First-principles data

With r²SCAN, we obtain for neutral V_O in Bi3NbO9Ti in P21 (O-rich) a defect formation energy of 3.8 eV.